We ran r2SCAN on YbBiGeO5 (Pbca) and found that its average QTAIM atomic volume of Yb is 12.2 Å³, its average QTAIM atomic volume of Bi is 20.1 Å³, its average QTAIM atomic volume of Ge is 7.7 Å³ and its average QTAIM atomic volume of O is 14.1 Å³.
When Sc4Ag3Al (R-3m) is calculated with r2SCAN, the average QTAIM atomic volume of Sc is 12.2 Å³, the average QTAIM atomic volume of Ag is 27.9 Å³ and the average QTAIM atomic volume of Al is 26.4 Å³.
We ran r2SCAN+rVV10 on C14H4N2O8Zn2 (P42/mnm) and found that its average QTAIM atomic volume of Zn is 10.1 Å³, its average QTAIM atomic volume of C is 8.7 Å³, its average QTAIM atomic volume of O is 17.4 Å³, its average QTAIM atomic volume of N is 12.3 Å³ and its average QTAIM atomic volume of H is 6.0 Å³.
We ran r2SCAN+rVV10 on BeSiSb2 (I-42d) and found that its average QTAIM atomic volume of Be is 3.5 Å³, its average QTAIM atomic volume of Si is 21.4 Å³ and its average QTAIM atomic volume of Sb is 36.2 Å³.
When La2TeF4 (R-3m) is calculated with r2SCAN, the average QTAIM atomic volume of La is 18.6 Å³, the average QTAIM atomic volume of Te is 39.9 Å³ and the average QTAIM atomic volume of F is 12.4 Å³.
We ran r2SCAN+U on Ba2Gd2Co4O11 (P2/m) and found that its average QTAIM atomic volume of Ba is 21.1 Å³, its average QTAIM atomic volume of Gd is 13.9 Å³, its average QTAIM atomic volume of Co is 8.1 Å³ and its average QTAIM atomic volume of O is 11.8 Å³.
When Pd5AuSe8 (F-43m) is calculated with r2SCAN, the average QTAIM atomic volume of Pd is 17.3 Å³, the average QTAIM atomic volume of Au is 26.4 Å³ and the average QTAIM atomic volume of Se is 23.4 Å³.
We ran r2SCAN on La4AgN (Pmmn) and found that its average QTAIM atomic volume of La is 33.2 Å³, its average QTAIM atomic volume of Ag is 39.0 Å³ and its average QTAIM atomic volume of N is 15.8 Å³.
When Ag2TiTeO6 (R3) is calculated with r2SCAN, the average QTAIM atomic volume of Ag is 18.1 Å³, the average QTAIM atomic volume of Ti is 7.0 Å³, the average QTAIM atomic volume of Te is 8.8 Å³ and the average QTAIM atomic volume of O is 13.3 Å³.
When Cr3B7O13I boracite is calculated with r2SCAN+U, the average QTAIM atomic volume of Cr is 11.1 Å³, the average QTAIM atomic volume of B is 1.2 Å³, the average QTAIM atomic volume of O is 11.5 Å³ and the average QTAIM atomic volume of I is 35.5 Å³.
We ran r2SCAN on PtSn4 (Ccce) and found that its average QTAIM atomic volume of Pt is 23.8 Å³ and its average QTAIM atomic volume of Sn is 24.0 Å³.
When Sr6BiAl(BO3)6 (R-3) is calculated with r2SCAN, the average QTAIM atomic volume of Sr is 16.4 Å³, the average QTAIM atomic volume of Bi is 17.1 Å³, the average QTAIM atomic volume of Al is 3.2 Å³, the average QTAIM atomic volume of B is 1.6 Å³ and the average QTAIM atomic volume of O is 14.8 Å³.
We ran r2SCAN on SrSc2In3 (P4/mmm) and found that its average QTAIM atomic volume of Sr is 21.0 Å³, its average QTAIM atomic volume of Sc is 13.7 Å³ and its average QTAIM atomic volume of In is 34.9 Å³.
When C11H18O3 (P21) is calculated with r2SCAN+rVV10, the average QTAIM atomic volume of C is 8.6 Å³, the average QTAIM atomic volume of H is 6.4 Å³ and the average QTAIM atomic volume of O is 15.7 Å³.
When Y3Mg3Rh2Cu (P-62m) is calculated with r2SCAN, the average QTAIM atomic volume of Y is 16.9 Å³, the average QTAIM atomic volume of Mg is 8.0 Å³, the average QTAIM atomic volume of Rh is 36.9 Å³ and the average QTAIM atomic volume of Cu is 37.8 Å³.
When TiCoIrPt (Pmmm) is calculated with r2SCAN, the average QTAIM atomic volume of Ti is 8.6 Å³, the average QTAIM atomic volume of Co is 10.8 Å³, the average QTAIM atomic volume of Ir is 17.9 Å³ and the average QTAIM atomic volume of Pt is 17.9 Å³.
We ran r2SCAN on BaIr3Ga2 (P6/mmm) and found that its average QTAIM atomic volume of Ba is 22.4 Å³, its average QTAIM atomic volume of Ir is 21.2 Å³ and its average QTAIM atomic volume of Ga is 12.0 Å³.
We ran r2SCAN+rVV10 on Ga2GeBr8 (C2/m) and found that its average QTAIM atomic volume of Ga is 12.6 Å³, its average QTAIM atomic volume of Ge is 17.8 Å³ and its average QTAIM atomic volume of Br is 37.8 Å³.
We ran r2SCAN on Y2Ni3RuP4 (P-4m2) and found that its average QTAIM atomic volume of Y is 13.9 Å³, its average QTAIM atomic volume of Ni is 11.9 Å³, its average QTAIM atomic volume of Ru is 16.7 Å³ and its average QTAIM atomic volume of P is 16.3 Å³.
We ran r2SCAN+rVV10 on C12H16CdN2O8 (C2/m) and found that its average QTAIM atomic volume of N is 13.6 Å³, its average QTAIM atomic volume of H is 3.9 Å³, its average QTAIM atomic volume of Cd is 14.9 Å³, its average QTAIM atomic volume of C is 9.2 Å³ and its average QTAIM atomic volume of O is 17.7 Å³.
When La6C2O2N (C2/m) is calculated with r2SCAN, the average QTAIM atomic volume of La is 23.5 Å³, the average QTAIM atomic volume of C is 19.3 Å³, the average QTAIM atomic volume of O is 14.8 Å³ and the average QTAIM atomic volume of N is 16.5 Å³.
When CrMnGaC (P63mc) is calculated with r2SCAN, the average QTAIM atomic volume of Cr is 9.4 Å³, the average QTAIM atomic volume of Mn is 10.1 Å³, the average QTAIM atomic volume of Ga is 16.8 Å³ and the average QTAIM atomic volume of C is 9.8 Å³.
When PtPb (P6_3/mmc) is calculated with r2SCAN, the average QTAIM atomic volume of Pt is 22.5 Å³ and the average QTAIM atomic volume of Pb is 22.2 Å³.
We ran r2SCAN on SrLaZn10 (Pmmm) and found that its average QTAIM atomic volume of Sr is 18.8 Å³, its average QTAIM atomic volume of La is 22.8 Å³ and its average QTAIM atomic volume of Zn is 17.5 Å³.
We ran r2SCAN+U+rVV10 on CuBr2 (C2/m) and found that its average QTAIM atomic volume of Cu is 12.1 Å³ and its average QTAIM atomic volume of Br is 31.5 Å³.
We ran r2SCAN on YPd5Ga (P4/mmm) and found that its average QTAIM atomic volume of Y is 13.2 Å³, its average QTAIM atomic volume of Pd is 18.6 Å³ and its average QTAIM atomic volume of Ga is 11.6 Å³.
We ran r2SCAN on Sr3Ni2Rh7 (R-3m) and found that its average QTAIM atomic volume of Sr is 16.6 Å³, its average QTAIM atomic volume of Ni is 12.6 Å³ and its average QTAIM atomic volume of Rh is 19.5 Å³.
When Sr3Mg11 (Immm) is calculated with r2SCAN, the average QTAIM atomic volume of Sr is 23.9 Å³ and the average QTAIM atomic volume of Mg is 30.8 Å³.
When Pd8Te2Se (C2/m) is calculated with r2SCAN, the average QTAIM atomic volume of Pd is 16.4 Å³, the average QTAIM atomic volume of Te is 19.4 Å³ and the average QTAIM atomic volume of Se is 17.4 Å³.
We ran r2SCAN on HgZrF6 (Fm-3m) and found that its average QTAIM atomic volume of Hg is 18.5 Å³, its average QTAIM atomic volume of Zr is 9.9 Å³ and its average QTAIM atomic volume of F is 17.0 Å³.
We ran r2SCAN on Yb2Au (Pnma) and found that its average QTAIM atomic volume of Yb is 20.1 Å³ and its average QTAIM atomic volume of Au is 39.4 Å³.
When PbFCl-type SrBrF is calculated with r2SCAN, the average QTAIM atomic volume of Sr is 17.4 Å³, the average QTAIM atomic volume of Br is 34.7 Å³ and the average QTAIM atomic volume of F is 13.8 Å³.